Computed values

Task: estimate the HSE06 on r2SCAN geometries result for an O atom (bonded to 1 Ga and 2 Zn; 3.17 Å from the defect) at interstitial H (charge +1; as a hydroxyl; nearest metals Ga at 2.4 Å, Zn at 2.4 Å, Ga at 3.0 Å, Zn at 3.1 Å and Zn at 3.5 Å) in amorphous gallium zinc oxide with an atomic Ga:Zn ratio of 1:1 (remark: such values missed their lab check; a learned potential made the glass).
Answer: C_Q (e²qQ/h) of ¹⁷O 4.57 MHz

Q: What does HSE06 on r2SCAN geometries give for an O atom (bonded to 2 In and 2 Zn; 2.88 Å from the defect) at an O vacancy (charge 0; the missing O was bonded to 2 In and 2 Zn; nearest metals In at 1.7 Å, Zn at 2.1 Å, Zn at 2.4 Å, In at 2.6 Å and Zn at 3.2 Å) in amorphous indium zinc oxide with an atomic In:Zn ratio of 1:2 (remark: such values missed their lab check; a learned potential made the glass; it may ionize in a larger cell)?
A: The C_Q (e²qQ/h) of ¹⁷O is 0.71 MHz.

Task: estimate the LAK on r2SCAN geometries result for an O atom (bonded to 2 In and 1 Zn; 3.75 Å from the defect) at an O vacancy holding two H (charge 0; as two H on metals; the missing O was bonded to 2 In and 2 Zn; nearest metals In at 2.2 Å, In at 2.2 Å, Zn at 2.4 Å, Zn at 3.1 Å and Zn at 3.1 Å) in amorphous mixed oxide of indium, gallium and zinc in the atomic proportions 2:1:3 (remark: such values missed their lab check; a learned potential made the glass).
Answer: C_Q (e²qQ/h) of ¹⁷O 4.48 MHz

Q: What does r2SCAN with semicore states give for an O atom (bonded to 3 In and 1 Ga at 1.87 to 2.17 Å) in amorphous In-Ga oxide (In:Ga = 3:1) (defect-free, quenched sample 5) (remark: such values missed their lab check; a learned potential made the glass)?
A: The C_Q (e²qQ/h) of ¹⁷O is 1.92 MHz.

Task: estimate the LAK on r2SCAN geometries result for an O atom (bonded to 1 In, 1 Ga and 1 Zn; 2.47 Å from the defect) at an O vacancy with one H 2.7 Å away (charge -1; as H on metal; the missing O was bonded to 1 In and 2 Zn; the metals nearest to the vacant site are Zn at 1.2 Å, Zn at 1.8 Å, In at 2.3 Å, Ga at 2.9 Å and Ga at 2.9 Å) in InGaZnO4 in the amorphous state (remark: such values missed their lab check; a learned potential made the glass; metals trap two of the electrons, and in HSE06 such forms are almost never as stable as charge +1).
Answer: C_Q (e²qQ/h) of ¹⁷O 4.34 MHz

Task: estimate the r2SCAN with semicore states result for an O atom (bonded to 4 In at 2.15 to 2.23 Å) in amorphous In-Zn oxide (In:Zn = 5:1) (defect-free, quenched sample 3) (remark: such values missed their lab check; a learned potential made the glass).
Answer: C_Q (e²qQ/h) of ¹⁷O -2.76 MHz

Task: estimate the HSE06 on r2SCAN geometries result for an O atom (bonded to 3 In; 3.24 Å from the defect) at interstitial H (charge +1; as a hydroxyl; nearest metals In at 2.3 Å, In at 2.5 Å, In at 2.6 Å, Zn at 2.7 Å and In at 2.8 Å) in amorphous mixed oxide of indium, gallium and zinc in the atomic proportions 3:2:1 (remark: such values missed their lab check; a learned potential made the glass).
Answer: C_Q (e²qQ/h) of ¹⁷O 5.47 MHz

Q: What does r2SCAN give for an O atom (bonded to 3 Ga; 3.59 Å from the defect) at interstitial H (charge +1; as a hydroxyl; nearest metals Ga at 2.3 Å, Ga at 2.6 Å, Ga at 2.7 Å, Ga at 2.7 Å and Ga at 2.9 Å) in amorphous Ga2O3 (remark: such values missed their lab check; a learned potential made the glass)?
A: The C_Q (e²qQ/h) of ¹⁷O is 5.93 MHz and the quadrupolar asymmetry parameter ηQ is 0.21.

Q: What does LAK on r2SCAN geometries give for an O atom (bonded to 3 In and 1 Zn at 1.92 to 2.64 Å) in amorphous In-Zn oxide (In:Zn = 2:1) (defect-free, quenched sample 3) (remark: such values missed their lab check; a learned potential made the glass)?
A: The C_Q (e²qQ/h) of ¹⁷O is 2.28 MHz.

Task: estimate the HSE06 on r2SCAN geometries result for an O atom (neighbours Ga at 1.87 Å (which has 4 O), Ga at 1.95 Å (5 O), Ga at 1.98 Å (4 O); 2.55 Å from the defect) at an O vacancy holding one H (charge -1; as H on metal; the missing O was bonded to 3 Ga; nearest metals Ga at 1.6 Å, Ga at 1.7 Å, Ga at 2.2 Å, Ga at 3.2 Å and Ga at 3.3 Å) in amorphous gallium zinc oxide with an atomic Ga:Zn ratio of 5:1 (remark: such values missed their lab check; a learned potential made the glass; metals trap two of the electrons).
Answer: C_Q (e²qQ/h) of ¹⁷O 5.78 MHz and quadrupolar asymmetry parameter ηQ 0.70

Task: estimate the r2SCAN with semicore states result for an O atom (bonded to 3 Ga at 1.82 to 2.08 Å) in amorphous In-Ga oxide (In:Ga = 1:5) (defect-free, quenched sample 6) (remark: such values missed their lab check; a learned potential made the glass).
Answer: C_Q (e²qQ/h) of ¹⁷O 6.41 MHz

Q: What does LAK on r2SCAN geometries give for an O atom (bonded to 1 In and 3 Zn; 2.94 Å from the defect) at an O vacancy (charge +2; the missing O was bonded to 1 In and 3 Zn; nearest metals Zn at 2.3 Å, Zn at 2.3 Å, Zn at 2.5 Å, In at 2.5 Å and Zn at 3.1 Å) in amorphous indium zinc oxide with an atomic In:Zn ratio of 1:3 (remark: such values missed their lab check; a learned potential made the glass; includes a lasting rearrangement of the glass)?
A: The C_Q (e²qQ/h) of ¹⁷O is 2.46 MHz.

Task: estimate the HSE06 on r2SCAN geometries result for an O atom (bonded to 1 In, 2 Ga and 1 Zn; 3.74 Å from the defect) at an O vacancy holding one H (charge -1; as H on metal; the missing O was bonded to 1 In, 1 Ga and 1 Zn; nearest metals Zn at 2.2 Å, Ga at 2.2 Å, In at 2.5 Å, Ga at 2.8 Å and Zn at 3.1 Å) in amorphous mixed oxide of indium, gallium and zinc in the atomic proportions 1:4:1 (remark: such values missed their lab check; a learned potential made the glass; it may ionize in a larger cell; metals trap two of the electrons, and in HSE06 such forms are almost never as stable as charge +1).
Answer: C_Q (e²qQ/h) of ¹⁷O 3.22 MHz

Task: estimate the r2SCAN result for an O atom (bonded to 3 In; 2.18 Å from the defect) at an O vacancy (charge +2; the missing O was bonded to 2 In, 1 Ga and 1 Zn; nearest metals In at 2.1 Å, Ga at 2.2 Å, In at 2.3 Å, Zn at 2.6 Å and In at 3.2 Å) in amorphous mixed oxide of indium, gallium and zinc in the atomic proportions 2:3:1 (remark: such values missed their lab check; a learned potential made the glass).
Answer: C_Q (e²qQ/h) of ¹⁷O 6.30 MHz and quadrupolar asymmetry parameter ηQ 0.22

Task: estimate the r2SCAN with semicore states result for an O atom (bonded to 4 Zn at 1.92 to 2.06 Å) in amorphous mixed oxide of indium, gallium and zinc in the atomic proportions 1:1:2 (defect-free, quenched sample 8) (remark: such values missed their lab check; a learned potential made the glass).
Answer: C_Q (e²qQ/h) of ¹⁷O -2.45 MHz

Q: What does LAK on r2SCAN geometries give for an O atom (bonded to 3 In and 1 Ga; 2.58 Å from the defect) at interstitial H (charge -1; as a hydroxyl; nearest metals In at 2.5 Å, In at 2.6 Å, In at 2.7 Å, Ga at 2.8 Å and Ga at 3.1 Å) in amorphous indium gallium oxide with an atomic In:Ga ratio of 2:1 (remark: such values missed their lab check; a learned potential made the glass; metals trap two of the electrons, and in HSE06 such forms are almost never as stable as charge +1; includes a lasting rearrangement of the glass)?
A: The C_Q (e²qQ/h) of ¹⁷O is -1.64 MHz.